{"formula": "zinc-blende InP", "case": "S on the P site complexed with O on the P site (S_P–O_P), charge +1, spin 1/2, about Cs symmetry, nucleus: In with 1 O at 2.31 Å, 2 P at 2.58 Å and 1 S at 2.72 Å, with the most spin", "xc": "HSE06", "remark": "this charge is never the stable one; the isotropic part lacks core polarization", "principal ¹¹⁵In hyperfine value (smallest in size) [MHz]": 2152, "principal ¹¹⁵In hyperfine value (middle in size) [MHz]": 2155, "principal ¹¹⁵In hyperfine value (largest in size) [MHz]": 2241}
{"formula": "bixbyite In2O3", "sg": "No. 206", "case": "Rh on the In site (Rh_In), charge +1, spin 1/2, on the In site with 6 O at a mean 2.18 Å, about Ci symmetry, nucleus: In with 6 O at 2.13 to 2.24 Å, 3.34 Å from the atom with the most spin, mean of 2 alike", "xc": "HSE06", "remark": "the isotropic part lacks core polarization", "principal ¹¹⁵In hyperfine value (smallest in size) [MHz]": -9.56, "principal ¹¹⁵In hyperfine value (middle in size) [MHz]": -10.5, "principal ¹¹⁵In hyperfine value (largest in size) [MHz]": -10.6}